- HfZr5Ru4 (space group P4/mmm): r²SCAN density of states within about 0.2 eV of the Fermi energy 0.488 states/eV per atom
- InBNP (space group Cm), (010)-oriented surface, 6.0 Å film: HSE ionization energy 5.27 eV
- Sn3Ge5Si4 (space group Cm), In substituting for Sn (next to 3 Ge and 1 Sn), 1 in 9: HSE calculated HOMO-LUMO gap 0.000 eV
- Fe2As2TeSe (space group P-1): GGA-PBEsol (remark: doubtful) direction-averaged hole mass mh (harmonic mean) 1.158 m₀